Simulation summary

When the gas-phase dissociative electron attachment e⁻ + MoO2Cl2(NMe3) → MoO2Cl2⁻ + NMe3 is calculated with r²SCAN-D4//ωB97X-D3(BJ) (remark: not checked against measurements), the thermodynamic threshold energy at 0 K is -1.55 eV.
We ran r²SCAN on r²SCAN+rVV10 geometries on a C atom (in C2H3O2; bonded to 3 H and C) of reacted acetic acid (split into C2H3O2 (on Hf) and H (on O)) on surface-hydroxylated m-HfO₂(1̄11) (2.3 OH_t and 2.3 OH_br per nm²) (coverage 0.76 × 10¹⁴ cm⁻²) (remark: other products may be lower) and found that its ground-state Bader charge of C is 0.03 e, its final-state partial charge on C from Bader analysis, including the charge of the core hole is -1.11 e and its core-hole-induced increase in the adsorbate's Bader electron count (overestimates CT) is 0.14.
We ran DFT-r2SCAN on RhAl in Pm-3m (remark: not checked against measurements) and found that its area-normalized bulk ballistic conductance G_bal/A along [110] at 300 K is 0.412 ×10¹⁵ S/m².
When a rutile TiO₂ supercell (8 formula units) with 1 Si substituting for Ti ((001) film, +2% epitaxial strain, C2 structure) is calculated with r²SCAN+rVV10 (remark: not checked against measurements), the effective coordination number (ECoN) of Si is 5.2, the Δr_max(Si) from the ideal site is 0.19 Å and the Δr_max(O) from the ideal site is 0.18 Å.
We ran ωB97M(2)//PBE0-D3(BJ) on the gas-phase reaction TiCp2Cl2 + HF → TiCpFCl2 + CpH (remark: not checked against measurements) and found that its reaction enthalpy at 298 K is -23.0 kJ/mol.
When an O atom (in AlCl3HHfO2; bonded to H and Al; accepting an H bond from O) of the adsorbed product of the step Al-O-H* + HfCl4 → Al-O-HfCl3* + HCl (earlier: AlMe3 monomer binds at O-H and loses Me as CH4, then H2O replaces the grafted group's Me with OH, releasing CH4 (twice)) on SiO₂(101) (α-cristobalite, single SiOH: 4.9 nm⁻²) (coverage 0.61 × 10¹⁴ cm⁻²) is calculated with HSE06 ΔSCF on r²SCAN+rVV10 geometries (remark: not checked against measurements; the product may have lower forms), the O 1s CLS relative to O coordinated to 2 H in an isolated H₂O molecule is -2.13 eV.
When the gas-phase dissociation SiCl2(NMe2)⁻ → SiCl2⁻ + NMe2 is calculated with ωB97M-V//ωB97X-D3(BJ) (remark: not checked against measurements), the ΔE of dissociation at 0 K is 3.42 eV.
We ran rev-vdW-DF2 on CH₃C(C)CC(CH₃)CHO* on Ru(101̄1) (remark: this method missed its lab check) and found that its formation energy relative to CH₄(g), H₂O(g) and H₂(g) is 4.76 eV.